Calculated properties

According to MS1, CaTiN2 (I-42d) has a hole mass (harmonic mean over directions) of 1.245 m_e.
According to GGA-PBEsol, Mn2CoPt2Ni (P4mm) (remark: not the ground state) has a bulk modulus of 195 GPa.
At the DFT-LDA level, InGa3Al2N6 (C222) (-3% biaxial strain in the (001) plane) shows an energy relative to the unstrained cell of 17.46 meV/atom and a mean in-plane stress, positive in tension of -8.444 GPa.
According to r²SCAN, Co9ZnGa2 (P4/mmm) (on the lattice of Cu9ZnGa2) has a magnetic moment of 1.30 μB per atom.
At the PET-OMat-S (machine-learned potential) level, Ga3Al3N4P2 (P3m1) (-3% [11-20] uniaxial strain) shows an energy relative to the unstrained cell of 7.214 meV/atom and a uniaxial stress, positive in tension of -5.408 GPa.
At the GGA-PBEsol level, Ga4Al2N5P (Cm) (under an applied pressure of 4 GPa) shows a volume of 12.1 Å³ per atom.
At the r²SCAN level, Sn2Cd2S3Te (P4mm) shows a volume of 25.4 Å³ per atom.
According to MACE-MPA-0 (machine-learned potential), MgLaNi2Sn2 (P-3m1) has a shear modulus (Hill average) of 38.81 GPa, a Young's modulus (Hill average) of 99.23 GPa, an elastic constant C11 of 136.8 GPa, an elastic constant C12 of 42.97 GPa, an elastic constant C13 of 51.48 GPa and an elastic constant C33 of 108.1 GPa.
At the r²SCAN level, Ru2AgCu5 (P3m1) shows a reflectance at 589 nm of 67.60 %, a refractive index at 589 nm of 2.462, an extinction coefficient at 589 nm of 4.291, a refractive index at 193 nm of 1.061 and an extinction coefficient at 193 nm of 1.957.
According to Stillinger-Weber (force field), Cd2Hg4Se3S3 (P1) (biaxially strained by +1% in the (010) plane) has a volume of 26.8 Å³ per atom.
According to HSE, K2LiGaF6 (Fm-3m) (under an applied pressure of 5 GPa) has a volume of 11.8 Å³ per atom.
At the HSE level, Ru4NiPt3Al8 (I4/mmm) shows a density of states within about 0.4 eV of the Fermi level of 0.129 states/eV per atom.
At the MACE-MPA-0 (machine-learned potential) level, Cd2SnO3 (P-3m1) shows a formation energy of -1.08 eV per atom.
At the SCAN level, MgZn5Se2Te4 (P3m1) shows a calculated smallest direct gap of 1.091 eV.
At the OFR2 level, C8H8N2O2 (C2/c) (under an applied pressure of 4.5 GPa) (remark: doubtful) shows a hole mass (harmonic mean over directions) of 2.296 m_e.
At the LAK level, AlBN2 (P3m1) (remark: doubtful) shows an electron effective mass of 0.50 electron masses.
At the DFT-LDA level, CoPd7 (Fm-3m) shows a density of states within about 0.2 eV of the Fermi level of 1.761 states/eV per atom, a spin polarisation near the Fermi level of -47.52 % and a largest spin moment on one atom of 2.085 μB.
At the PET-OMat-S (machine-learned potential) level, TiNbSb (I4mm) shows an elastic constant C44 of 70.31 GPa, a Poisson's ratio (Hill average) of 0.279, a longitudinal speed of sound in a polycrystal of 5.384 km/s, a transverse speed of sound in a polycrystal of 2.983 km/s and an elastic Debye temperature of 372.2 K.
According to MACE-MPA-0 (machine-learned potential), Cu8Ru (I4/mmm) (remark: without LO-TO splitting) has a highest zone-center phonon of 211 cm⁻¹.
At the r2SCAN+D3(BJ) level, PNO2F6 (C2/m) (biaxially strained by -2% in the (001) plane) shows a lattice constant a of 8.391 Å, a lattice constant b of 5.420 Å, a lattice constant c of 4.864 Å, a density of 2.868 g/cm³, a mean distance to the nearest neighbour of 1.471 Å and a shortest distance from F to its first shell of neighbours of 1.613 Å.
According to HSE, YGaB2O6 (R-3) has a calculated smallest direct gap of 7.192 eV.
According to r2SCAN+D3(BJ), C4H10Br2CuN10 (P-1) (under an applied pressure of 2 GPa) (remark: doubtful: two programs disagree under rVV10) has a calculated band gap of 1.33 eV.
According to r²SCAN, Cu6MoO8 (Pm-3) (-1.2% [110] uniaxial strain) has a density of 6.218 g/cm³, a mean distance to the nearest neighbour of 1.951 Å, a shortest distance from Mo to its first shell of neighbours of 2.135 Å, a longest distance from Mo to its first shell of neighbours of 2.152 Å and a mean transverse strain of 0.556 %.
According to DFT-LDA, a sheet of Pb2SSe (-1.6% biaxial strain in its plane) (remark: doubtful) has a hole mass (harmonic mean over directions) of 0.129 m_e, an energy relative to the unstrained cell of 7.185 meV/atom and a mean in-plane stress, positive in tension of -1.617 N/m.